Within DFT-HSE06, KNaSi₂O₅ [P2₁/c] is found to have a calculated minimum direct energy gap of 6.42 eV and a calculated electronic band gap Eg with SOC included of 6.42 eV.